Calculated properties

Calculations on NiS2O6F2 (P-3) with r2SCAN+U+rVV10 yield a slope of E_g versus pressure of 19.8 meV/GPa, a calculated band-gap deformation potential dE_g/d ln V of -0.49 eV, a calculated a_V (lowest direct gap) of -1.26 eV, a volume dependence of the magnetic moment, ∂ln m/∂ln V of -0.01 and a bulk modulus under hydrostatic loading of 24.9 GPa.
With r²SCAN, we obtain for YIn(AsO4)2 (I-4m2) a slope of E_g versus pressure of 49.7 meV/GPa, a calculated band-gap deformation potential dE_g/d ln V of -6.77 eV, a calculated a_V (lowest direct gap) of -6.54 eV and a bulk modulus under hydrostatic loading of 136 GPa.
With r²SCAN, we obtain for LiAlP4O12 (Pbcn) a slope of E_g versus pressure of 68.0 meV/GPa, a calculated band-gap deformation potential dE_g/d ln V of -3.18 eV, a calculated a_V (lowest direct gap) of -3.18 eV and a bulk modulus under hydrostatic loading of 46.7 GPa.
With r²SCAN, we obtain for Ag3AsO4 (P-43n) a slope of E_g versus pressure of -12.0 meV/GPa, a calculated band-gap deformation potential dE_g/d ln V of 1.04 eV, a calculated a_V (lowest direct gap) of 0.95 eV and a bulk modulus under hydrostatic loading of 86.4 GPa.
With r²SCAN, we obtain for Cs2KRh(CN)6 (P21/c) a slope of E_g versus pressure of 45.1 meV/GPa, a calculated band-gap deformation potential dE_g/d ln V of -0.71 eV, a calculated a_V (lowest direct gap) of -0.78 eV and a bulk modulus under hydrostatic loading of 15.7 GPa.
Calculations on AlBS3 (Cmc21) with r2SCAN+rVV10 yield a slope of E_g versus pressure of -14.4 meV/GPa, a calculated band-gap deformation potential dE_g/d ln V of 0.54 eV, a calculated a_V (lowest direct gap) of 0.54 eV and a bulk modulus under hydrostatic loading of 37.5 GPa.
Calculations on SrTiSiO5 (C2/c) with r²SCAN yield a slope of E_g versus pressure of 28.2 meV/GPa, a calculated band-gap deformation potential dE_g/d ln V of -3.86 eV, a calculated a_V (lowest direct gap) of -4.44 eV and a bulk modulus under hydrostatic loading of 137 GPa.
Calculations on alpha-BeCl2 (Ibam) with r2SCAN+rVV10 yield a slope of E_g versus pressure of -259 meV/GPa, a calculated band-gap deformation potential dE_g/d ln V of 2.92 eV, a calculated a_V (lowest direct gap) of 3.93 eV and a bulk modulus under hydrostatic loading of 11.3 GPa.
With r2SCAN+rVV10, we obtain for Tl4HgI6 (P4/mnc) a slope of E_g versus pressure of -158 meV/GPa, a calculated band-gap deformation potential dE_g/d ln V of 3.12 eV, a calculated a_V (lowest direct gap) of 3.12 eV and a bulk modulus under hydrostatic loading of 19.7 GPa.
With r2SCAN+rVV10, we obtain for C8H4N8Tl2 (C2/c) a slope of E_g versus pressure of -77.7 meV/GPa, a calculated band-gap deformation potential dE_g/d ln V of 1.34 eV, a calculated a_V (lowest direct gap) of 1.52 eV and a bulk modulus under hydrostatic loading of 17.3 GPa.
Calculations on defect chalcopyrite HgAl2S4 with r²SCAN yield a slope of E_g versus pressure of 98.4 meV/GPa, a calculated band-gap deformation potential dE_g/d ln V of -4.30 eV and a bulk modulus under hydrostatic loading of 43.7 GPa.
Calculations on Ba2AgAs (R-3m) with r2SCAN+rVV10 yield a slope of E_g versus pressure of -52.0 meV/GPa, a calculated band-gap deformation potential dE_g/d ln V of 1.19 eV, a calculated a_V (lowest direct gap) of 0.65 eV and a bulk modulus under hydrostatic loading of 22.9 GPa.
With r2SCAN+rVV10, we obtain for CCl2F2 (Fdd2) a slope of E_g versus pressure of -73.0 meV/GPa, a calculated band-gap deformation potential dE_g/d ln V of 0.67 eV, a calculated a_V (lowest direct gap) of 0.67 eV and a bulk modulus under hydrostatic loading of 9.1 GPa.
Calculations on Rb2Be2Si2O7 (Pnn2) with r²SCAN yield a slope of E_g versus pressure of 107 meV/GPa, a calculated band-gap deformation potential dE_g/d ln V of -5.38 eV, a calculated a_V (lowest direct gap) of -5.38 eV and a bulk modulus under hydrostatic loading of 50.1 GPa.
With r²SCAN, we obtain for Cs2AgBiF6 (Fm-3m) a slope of E_g versus pressure of -32.9 meV/GPa, a calculated band-gap deformation potential dE_g/d ln V of 1.43 eV, a calculated a_V (lowest direct gap) of 0.49 eV and a bulk modulus under hydrostatic loading of 43.4 GPa.
Calculations on Ba2SrBi2 (Ibam) with r2SCAN+rVV10 yield a slope of E_g versus pressure of 50.1 meV/GPa, a calculated band-gap deformation potential dE_g/d ln V of -1.25 eV, a calculated a_V (lowest direct gap) of 2.21 eV and a bulk modulus under hydrostatic loading of 25.0 GPa.
With r2SCAN+rVV10, we obtain for C10H3Br2Cl2IN2 (P1) a slope of E_g versus pressure of -133 meV/GPa, a calculated band-gap deformation potential dE_g/d ln V of 1.41 eV, a calculated a_V (lowest direct gap) of 1.13 eV and a bulk modulus under hydrostatic loading of 10.6 GPa.
Calculations on PdPS (Pbcn) with r2SCAN+rVV10 yield a slope of E_g versus pressure of -78.4 meV/GPa, a calculated band-gap deformation potential dE_g/d ln V of 4.09 eV, a calculated a_V (lowest direct gap) of 3.03 eV and a bulk modulus under hydrostatic loading of 52.2 GPa.
With r²SCAN, we obtain for CuAs2O6 (C2/c) a slope of E_g versus pressure of -14.4 meV/GPa, a calculated band-gap deformation potential dE_g/d ln V of 0.91 eV, a calculated a_V (lowest direct gap) of 0.93 eV, a volume dependence of the magnetic moment, ∂ln m/∂ln V of -0.16 and a bulk modulus under hydrostatic loading of 62.8 GPa.
Calculations on ZnAlF5 (C2/c) with r²SCAN yield a slope of E_g versus pressure of 72.6 meV/GPa, a calculated band-gap deformation potential dE_g/d ln V of -4.91 eV and a bulk modulus under hydrostatic loading of 67.7 GPa.
With r2SCAN+U, we obtain for Ni2Mn3Ti(PO4)6 (P1) a slope of E_g versus pressure of 1.2 meV/GPa, a calculated band-gap deformation potential dE_g/d ln V of -0.16 eV, a calculated a_V (lowest direct gap) of 0.10 eV, a volume dependence of the magnetic moment, ∂ln m/∂ln V of 0.21 and a bulk modulus under hydrostatic loading of 140 GPa.
With r²SCAN, we obtain for NaMgCoH6 (F-43m) a slope of E_g versus pressure of 6.0 meV/GPa, a calculated band-gap deformation potential dE_g/d ln V of -0.35 eV, a calculated a_V (lowest direct gap) of -0.35 eV and a bulk modulus under hydrostatic loading of 58.0 GPa.
With r2SCAN+rVV10, we obtain for (NH4)2MoO4 (C2/m) a slope of E_g versus pressure of 22.5 meV/GPa, a calculated band-gap deformation potential dE_g/d ln V of -0.71 eV, a calculated a_V (lowest direct gap) of -0.66 eV and a bulk modulus under hydrostatic loading of 31.6 GPa.
Calculations on HfSnSe3 (Pnma) with r2SCAN+rVV10 yield a slope of E_g versus pressure of -99.6 meV/GPa, a calculated band-gap deformation potential dE_g/d ln V of 2.63 eV, a calculated a_V (lowest direct gap) of 2.44 eV and a bulk modulus under hydrostatic loading of 26.4 GPa.
Calculations on Sr2Sb3 (P2_1/c) with r2SCAN+rVV10 yield a slope of E_g versus pressure of -44.0 meV/GPa, a calculated band-gap deformation potential dE_g/d ln V of 1.58 eV, a calculated a_V (lowest direct gap) of 2.61 eV and a bulk modulus under hydrostatic loading of 35.9 GPa.
Calculations on BaGe4O9 (P321) with r²SCAN yield a slope of E_g versus pressure of 64.2 meV/GPa, a calculated band-gap deformation potential dE_g/d ln V of -6.34 eV, a calculated a_V (lowest direct gap) of -6.34 eV and a bulk modulus under hydrostatic loading of 98.8 GPa.
Calculations on Ta2O5 (Cmcm) with r²SCAN yield a slope of E_g versus pressure of 15.8 meV/GPa, a calculated band-gap deformation potential dE_g/d ln V of -1.77 eV, a calculated a_V (lowest direct gap) of -2.30 eV and a bulk modulus under hydrostatic loading of 112 GPa.
Calculations on barentsite (Na7Al(CO3)2(HCO3)2F4) with r²SCAN yield a slope of E_g versus pressure of 132 meV/GPa, a calculated band-gap deformation potential dE_g/d ln V of -6.61 eV, a calculated a_V (lowest direct gap) of -6.67 eV and a bulk modulus under hydrostatic loading of 50.1 GPa.
Calculations on BiCuSe2 (Pnma) with r2SCAN+rVV10 yield a slope of E_g versus pressure of -23.1 meV/GPa, a calculated band-gap deformation potential dE_g/d ln V of 1.19 eV and a bulk modulus under hydrostatic loading of 51.3 GPa.
Calculations on Ca3Ti5O12 (C2/c) with r2SCAN+U yield a slope of E_g versus pressure of -16.5 meV/GPa, a calculated band-gap deformation potential dE_g/d ln V of 2.03 eV, a calculated a_V (lowest direct gap) of 2.09 eV, a volume dependence of the magnetic moment, ∂ln m/∂ln V of 0.17 and a bulk modulus under hydrostatic loading of 123 GPa.
With r²SCAN, we obtain for ordered Sr0.75Ca0.25F2 (I4/mmm) a slope of E_g versus pressure of 68.6 meV/GPa, a calculated band-gap deformation potential dE_g/d ln V of -5.32 eV, a calculated a_V (lowest direct gap) of -5.34 eV and a bulk modulus under hydrostatic loading of 77.7 GPa.
Calculations on C14H12CdN4O5S2 (C2/c) with r2SCAN+rVV10 yield a slope of E_g versus pressure of 7.1 meV/GPa, a calculated band-gap deformation potential dE_g/d ln V of -0.11 eV and a bulk modulus under hydrostatic loading of 15.6 GPa.